Calculated properties

* RbMnClF4 in P4/mmm: r2SCAN+U theoretical density 3.14 g/cc, energy above the lowest-energy combination of other phases 171 meV/atom
* CaNiSn in Pnma: r2SCAN theoretical density 5.79 g/cc, energy above the lowest-energy combination of other phases 4 meV/atom, cohesive energy Ec 3.83 eV per atom, N(EF) 0.54 per eV per atom
* NiZrF6 in R-3: r2SCAN+rVV10 theoretical density 4.17 g/cc, energy above the lowest-energy combination of other phases 39 meV/atom, cohesive energy Ec 5.40 eV per atom
* BaCoO3 (barium cobaltite) in R-3m: r2SCAN theoretical density 6.47 g/cc, energy above the lowest-energy combination of other phases 61 meV/atom, cohesive energy Ec 5.05 eV per atom, N(EF) 0.51 per eV per atom; vs expt.: BaCoO3 (BaNiO3 type, P63/mmc): density 6.1 g/cm³
* Cs3CuAu2Sb2 in C2/m: r2SCAN+rVV10 theoretical density 6.52 g/cc, energy above the lowest-energy combination of other phases 41 meV/atom, cohesive energy Ec 2.93 eV per atom
* RbInSn2Se6 in P1: r2SCAN theoretical density 4.64 g/cc, cohesive energy Ec 3.20 eV per atom; vs expt.: RbInSn2Se6 (trigonal): density 4.832 g/cm³ (single crystal, calculated from X-ray cell)
* BaB2O4 (BBO) in C2/c: r2SCAN theoretical density 3.76 g/cc, energy above the lowest-energy combination of other phases 13 meV/atom, cohesive energy Ec 6.56 eV per atom; vs expt.: BaB2O4 (β, R3c): density 3.85 g/cm³ (calculated from X-ray cell, X-ray diffraction)
* LuMgAu in P-62m: r2SCAN theoretical density 10.19 g/cc, energy above the lowest-energy combination of other phases -65 meV/atom, cohesive energy Ec 3.86 eV per atom, N(EF) 0.63 per eV per atom
* Ba4TiReO8 in Cmmm: r2SCAN theoretical density 7.00 g/cc, energy above the lowest-energy combination of other phases 23 meV/atom, cohesive energy Ec 5.97 eV per atom
* MgTi2VPd2 in P4/mmm: r2SCAN theoretical density 6.82 g/cc, energy above the lowest-energy combination of other phases 0 meV/atom, cohesive energy Ec 4.47 eV per atom, N(EF) 0.73 per eV per atom
* CeRu2Si2 in I4/mmm: r2SCAN theoretical density 7.72 g/cc, energy above the lowest-energy combination of other phases -171 meV/atom, cohesive energy Ec 6.12 eV per atom, N(EF) 0.64 per eV per atom
* Li3CrS2 in F-43m: r2SCAN theoretical density 2.40 g/cc, cohesive energy Ec 3.49 eV per atom
* Cs3Mo2Cl9 in R3m: r2SCAN+U+rVV10 theoretical density 3.71 g/cc, energy above the lowest-energy combination of other phases -83 meV/atom
* Rh3TlPbS2 in R-3m: r2SCAN theoretical density 9.82 g/cc, energy above the lowest-energy combination of other phases 25 meV/atom, N(EF) 0.24 per eV per atom
* AgBaGdTe3 in Cmcm: r2SCAN+rVV10 theoretical density 6.71 g/cc, cohesive energy Ec 4.35 eV per atom
* Li3CrH2O2 in I4/mmm: r2SCAN theoretical density 2.85 g/cc, energy above the lowest-energy combination of other phases 13 meV/atom, cohesive energy Ec 3.78 eV per atom
* HgTiO3 (mercury titanate) in R-3c: PBE theoretical density 8.38 g/cc, cohesive energy Ec 4.80 eV per atom
* Ca3Ag4Pb2 in P-6m2: r2SCAN theoretical density 7.16 g/cc, energy above the lowest-energy combination of other phases 30 meV/atom, cohesive energy Ec 2.98 eV per atom, N(EF) 0.25 per eV per atom
* tetragonal copper cadmium germanium selenide: r2SCAN theoretical density 5.65 g/cc, energy above the lowest-energy combination of other phases 3 meV/atom, cohesive energy Ec 3.27 eV per atom; vs expt.: density 5.45 g/cm³ (α, stannite type)
* Mn(OH)Cl in P6_3mc: r2SCAN+rVV10 theoretical density 3.37 g/cc, cohesive energy Ec 4.05 eV per atom
* LiLuO2 in I41/amd: r2SCAN theoretical density 7.50 g/cc, energy above the lowest-energy combination of other phases 7 meV/atom, cohesive energy Ec 6.07 eV per atom
* Cr2WO6 in P-31c: PBE theoretical density 6.85 g/cc, energy above the lowest-energy combination of other phases 72 meV/atom, cohesive energy Ec 5.92 eV per atom; vs expt.: Cr2WO6 (P42/mnm): density 6680 kg/m³
* CsPdF3 in Pm-3m: r2SCAN theoretical density 5.90 g/cc, energy above the lowest-energy combination of other phases -21 meV/atom, cohesive energy Ec 3.63 eV per atom
* BaTaNbO6 in P-6c2: r2SCAN theoretical density 5.99 g/cc, energy above the lowest-energy combination of other phases 15 meV/atom, cohesive energy Ec 6.91 eV per atom